Calculations on VW₂Cr [#123] with r²SCAN yield a chromium electric field gradient (V_zz) of 0.91 ×10²¹ V/m², a chromium electric field gradient (EFG) asymmetry parameter of 0.00, a magnitude of the Cr quadrupole coupling constant of 3.31 MHz and a position of the highest-frequency peak in the chromium NQR spectrum of 1.65 MHz.
Calculations on HfCo₂Zn [#123] with r²SCAN yield a hafnium electric field gradient (V_zz) of 4.61 ×10²¹ V/m², a hafnium electric field gradient (EFG) asymmetry parameter of 0.00, a magnitude of the Hf quadrupole coupling constant of 376 MHz, a position of the highest-frequency peak in the hafnium NQR spectrum of 80.5 MHz, a cobalt electric field gradient (V_zz) of -2.67 ×10²¹ V/m² and a cobalt electric field gradient (EFG) asymmetry parameter of 0.31.
With r²SCAN, we obtain for CaAg₁₁Al [#12] a calcium electric field gradient (V_zz) of -0.50 ×10²¹ V/m², a calcium electric field gradient (EFG) asymmetry parameter of 0.14, a magnitude of the Ca quadrupole coupling constant of 0.493 MHz, a position of the highest-frequency peak in the calcium NQR spectrum of 0.105 MHz, an aluminum electric field gradient (V_zz) of -1.85 ×10²¹ V/m² and an aluminum electric field gradient (EFG) asymmetry parameter of 0.23.
Calculations on CsYbGeTe3 [Cmcm] with r2SCAN+rVV10 yield a cesium electric field gradient (V_zz) of -1.86 ×10²¹ V/m², a cesium electric field gradient (EFG) asymmetry parameter of 0.20, a magnitude of the Cs quadrupole coupling constant of 0.154 MHz, a position of the highest-frequency peak in the cesium NQR spectrum of 0.033 MHz, a germanium electric field gradient (V_zz) of 4.87 ×10²¹ V/m² and a germanium electric field gradient (EFG) asymmetry parameter of 0.67.
With r²SCAN, we obtain for ZrFeAs₂ [#129] a zirconium electric field gradient (V_zz) of -1.68 ×10²¹ V/m², a zirconium electric field gradient (EFG) asymmetry parameter of 0.00, a magnitude of the Zr quadrupole coupling constant of 7.16 MHz, a position of the highest-frequency peak in the zirconium NQR spectrum of 2.15 MHz, an iron electric field gradient (V_zz) of 1.61 ×10²¹ V/m² and an iron electric field gradient (EFG) asymmetry parameter of 0.00.
Calculations on C16H28N2O10PtS4 [P-1] with r2SCAN+rVV10 yield a nitrogen electric field gradient (V_zz) of -2.42 ×10²¹ V/m², a nitrogen electric field gradient (EFG) asymmetry parameter of 0.98, a magnitude of the N quadrupole coupling constant of 1.20 MHz and a position of the highest-frequency peak in the nitrogen NQR spectrum of 1.19 MHz.
With r2SCAN+U, we obtain for CsCuAlF₆ [#62] a cesium electric field gradient (V_zz) of 3.00 ×10²¹ V/m², a cesium electric field gradient (EFG) asymmetry parameter of 0.02, a magnitude of the Cs quadrupole coupling constant of 0.249 MHz, a position of the highest-frequency peak in the cesium NQR spectrum of 0.053 MHz, a copper electric field gradient (V_zz) of 29.8 ×10²¹ V/m² and a copper electric field gradient (EFG) asymmetry parameter of 0.07.
Calculations on Y₃Rh₂Sn₇ [#65] with r²SCAN yield a rhodium electric field gradient (V_zz) of -0.79 ×10²¹ V/m² and a rhodium electric field gradient (EFG) asymmetry parameter of 0.74.
With r²SCAN, we obtain for TaNbRuRh [#119] a rhodium electric field gradient (V_zz) of 4.71 ×10²¹ V/m² and a rhodium electric field gradient (EFG) asymmetry parameter of 0.00.
With r²SCAN, we obtain for IrPtP [P21/c] a phosphorus electric field gradient (V_zz) of -2.94 ×10²¹ V/m² and a phosphorus electric field gradient (EFG) asymmetry parameter of 0.69.
Calculations on CaFe2Ge2 [C2/m] with r²SCAN yield a germanium electric field gradient (V_zz) of 7.23 ×10²¹ V/m², a germanium electric field gradient (EFG) asymmetry parameter of 0.01, a magnitude of the Ge quadrupole coupling constant of 34.3 MHz and a position of the highest-frequency peak in the germanium NQR spectrum of 5.71 MHz.
Calculations on Li₂BiPaO₆ [#148] with r²SCAN yield a lithium electric field gradient (V_zz) of 0.198 ×10²¹ V/m², a lithium electric field gradient (EFG) asymmetry parameter of 0.00, a magnitude of the Li quadrupole coupling constant of 0.191 MHz, a position of the highest-frequency peak in the lithium NQR spectrum of 0.096 MHz, a bismuth electric field gradient (V_zz) of 2.52 ×10²¹ V/m² and a bismuth electric field gradient (EFG) asymmetry parameter of 0.00.